r2SCAN meta-GGA run on Co4Ga8Sc (I4/mmm) finished: 3d-projected electron count per Sc site in the occupied bands = 1.9, normalized first moment of the occupied Sc 3d projected density of states about EF = -2.28 eV, 3d-projected electron count per Co site in the occupied bands = 8.0, normalized first moment of the occupied Co 3d projected density of states about EF = -1.80 eV, 4s-projected electron count per Ga site in the occupied bands = 1.0, normalized first moment of the occupied Ga 4s projected density of states about EF = -7.20 eV
r2SCAN+rVV10 run on Rb8CmO6 (P-1) finished: 4p-projected electron count per Rb site in the occupied bands = 5.9, Rb 4p-band center vs. VBM (occupied states) = -11.46 eV, Cm 6d orbital occupancy per atom = 1.4, occupied Cm 6d band center relative to the VBM = -2.03 eV, Cm 5f orbital occupancy per atom = 6.9, occupied Cm 5f band center relative to the VBM = -1.71 eV
r2SCAN+U run on Cu2La2O5 (Cc) finished: 5d-projected electron count per La site in the occupied bands = 1.2, La 5d-band center vs. VBM (occupied states) = -3.17 eV, 4f-projected electron count per La site in the occupied bands = 0.2, La 4f-band center vs. VBM (occupied states) = -2.19 eV, 3d-projected electron count per Cu site in the occupied bands = 9.2, Cu 3d-band center vs. VBM (occupied states) = -3.58 eV
r2SCAN meta-GGA run on AuCu2Sb8Y4 (I-42m) finished: 5s-projected electron count per Sb site in the occupied bands = 1.6, normalized first moment of the occupied Sb 5s projected density of states about EF = -9.52 eV, 5p-projected electron count per Sb site in the occupied bands = 3.6, normalized first moment of the occupied Sb 5p projected density of states about EF = -3.03 eV
r2SCAN meta-GGA run on As4Rh4Ti2Zr (Pm) finished: 4d-projected electron count per Zr site in the occupied bands = 3.0, normalized first moment of the occupied Zr 4d projected density of states about EF = -2.88 eV, 3d-projected electron count per Ti site in the occupied bands = 2.9, normalized first moment of the occupied Ti 3d projected density of states about EF = -2.03 eV, 4d-projected electron count per Rh site in the occupied bands = 8.3, normalized first moment of the occupied Rh 4d projected density of states about EF = -3.06 eV
r2SCAN+rVV10 run on LaRb3S6Sm2 (C2/m) finished: 4p-projected electron count per Rb site in the occupied bands = 6.0, Rb 4p-band center vs. VBM (occupied states) = -9.90 eV, 5d-projected electron count per La site in the occupied bands = 1.7, 4f-projected electron count per La site in the occupied bands = 0.2, La 4f-band center vs. VBM (occupied states) = -0.69 eV, 5d-projected electron count per Sm site in the occupied bands = 1.8
r2SCAN+rVV10 run on C24H26N2O14Zn2 (P-1) finished: 2p-projected electron count per C site in the occupied bands = 2.5, C 2p-band center vs. VBM (occupied states) = -5.75 eV, 2p-projected electron count per O site in the occupied bands = 4.8, O 2p-band center vs. VBM (occupied states) = -4.55 eV
r2SCAN+rVV10 run on BaAuS6 (P-1) finished: 5p-projected electron count per Ba site in the occupied bands = 6.0, Ba 5p-band center vs. VBM (occupied states) = -12.97 eV, 5d-projected electron count per Au site in the occupied bands = 9.3, Au 5d-band center vs. VBM (occupied states) = -5.24 eV, 3p-projected electron count per S site in the occupied bands = 4.4, S 3p-band center vs. VBM (occupied states) = -3.85 eV